Within GGA-PBEsol, VWO4 (space group #65) (remark: not the ground state) is found to have a lattice constant a of 6.598 Å, a lattice constant b of 6.771 Å and a lattice constant c of 2.786 Å.
Within LDA, tetragonal tungsten disilicide (remark: doubtful: it includes the strain energy of another functional's geometry) is found to have an energy of formation of -0.43 eV/atom. In experiments on it, the formation enthalpy is -92 kJ/mol (MoSi2-type, C11b, 298 K).